DFT results

At the r2SCAN level, Cd6S5Se (R3m) (at 1 GPa) shows a lattice parameter along the a axis of 4.169 Å, a c-axis length of 61.23 Å, a mass density of 4.939 g/cm^3, an average nearest-neighbour interatomic distance of 2.543 Å, a d<sub>min</sub>(Se–first shell) of 2.608 Å and a d<sub>max</sub> from Se to its first coordination shell of 2.640 Å. In the lab, FeNi (P4/mmm) shows a = 2.533, c = 3.582 Å (tetrataenite, X-ray diffraction). In the lab, FeNi (tetrataenite, P4/mmm) shows a density of 8.28 g/cm³. According to PBEsol, tetrataenite (FeNi) has a lattice parameter along the a axis of 2.472 Å, a c-axis length of 3.524 Å, a mass density of 8.831 g/cm^3, an average nearest-neighbour interatomic distance of 2.472 Å, a d<sub>min</sub>(Ni–first shell) of 2.472 Å and a d<sub>max</sub> from Ni to its first coordination shell of 2.482 Å. According to r2SCAN, CoCuAs (cobalt copper arsenide) (P4/nmm, tetragonal) has a lattice parameter along the a axis of 3.749 Å, a c-axis length of 5.600 Å, a mass density of 8.328 g/cm^3 and an average nearest-neighbour interatomic distance of 2.370 Å. According to HSE06, MgMoF<sub>6</sub> (magnesium molybdenum fluoride) (P-31c, trigonal) (+1.6% biaxial strain in the (0001) plane) has a lattice parameter along the a axis of 5.149 Å, a c-axis length of 9.467 Å, a mass density of 3.579 g/cm^3, an average nearest-neighbour interatomic distance of 1.961 Å, a d<sub>min</sub>(F–first shell) of 1.954 Å and a d<sub>max</sub> from F to its first coordination shell of 2.007 Å. At the r2SCAN level, La<sub>4</sub>IrO<sub>7</sub> (lanthanum iridium oxide) (C2/m, monoclinic) (-1.5% uniaxial strain along [010]) shows a lattice parameter along the a axis of 13.66 Å, a lattice parameter b of 3.889 Å, a c-axis length of 9.547 Å, a mass density of 7.707 g/cm^3, an average nearest-neighbour interatomic distance of 2.218 Å and a d<sub>min</sub>(O–first shell) of 1.944 Å. At the HSE06 level, ordered KSn<sub>2</sub>Se<sub>0.5</sub>S<sub>3.5</sub> (P1, triclinic) (+2% biaxial strain in the (010) plane) shows a lattice parameter along the a axis of 6.460 Å, a lattice parameter b of 7.275 Å, a c-axis length of 10.03 Å, a mass density of 3.183 g/cm^3, an average nearest-neighbour interatomic distance of 2.524 Å and a d<sub>min</sub>(K–first shell) of 3.248 Å. At the r2SCAN level, Sr2Pd4As3Pb (P-4m2) (-2.25% biaxial strain in the (110) plane) shows a lattice parameter along the a axis of 4.479 Å, a c-axis length of 10.41 Å, a mass density of 8.226 g/cm^3, an average nearest-neighbour interatomic distance of 2.691 Å, a d<sub>min</sub>(Pd–first shell) of 2.436 Å and a d<sub>max</sub> from Pd to its first coordination shell of 2.705 Å. According to r2SCAN, Pb<sub>2</sub>CdSnTe<sub>4</sub> (lead cadmium tin telluride) (Cccm, orthorhombic) has a lattice parameter along the a axis of 9.017 Å, a lattice parameter b of 12.76 Å, a c-axis length of 9.023 Å, a mass density of 7.394 g/cm^3, an average nearest-neighbour interatomic distance of 3.141 Å and a d<sub>min</sub>(Sn–first shell) of 3.151 Å. At the r2SCAN level, TiRuSi (Pnma) (-4.5% biaxial strain in the (001) plane) shows a lattice parameter along the a axis of 5.846 Å, a lattice parameter b of 3.799 Å, a c-axis length of 7.497 Å, a mass density of 7.063 g/cm^3, an average nearest-neighbour interatomic distance of 2.457 Å and a d<sub>min</sub>(Ru–first shell) of 2.377 Å. According to r2SCAN, Ti2TaSn (P42/mmc) (-1% biaxial strain in the (001) plane) has a lattice parameter along the a axis of 5.180 Å, a c-axis length of 5.326 Å, a mass density of 9.190 g/cm^3, an average nearest-neighbour interatomic distance of 2.666 Å, a d<sub>min</sub>(Ta–first shell) of 2.663 Å and a d<sub>max</sub> from Ta to its first coordination shell of 3.179 Å. According to r2SCAN, SrZnBiF (strontium zinc bismuth fluoride) (P4/nmm, tetragonal) (+1.5% biaxial strain in the (001) plane) has a lattice parameter along the a axis of 4.434 Å, a c-axis length of 9.377 Å, a mass density of 6.863 g/cm^3, an average nearest-neighbour interatomic distance of 2.676 Å, a d<sub>min</sub>(Sr–first shell) of 2.541 Å and a d<sub>max</sub> from Sr to its first coordination shell of 2.541 Å. At the PBEsol level, ordered Mg<sub>0.5</sub>Zn<sub>0.5</sub>S<sub>0.5</sub>Se<sub>0.5</sub> (Pm, monoclinic) (+1.6% biaxial strain in the (001) plane) shows a lattice parameter along the a axis of 5.756 Å, a lattice parameter b of 4.044 Å, a c-axis length of 7.874 Å, a mass density of 3.637 g/cm^3, an average nearest-neighbour interatomic distance of 2.406 Å and a d<sub>min</sub>(Mg–first shell) of 2.442 Å.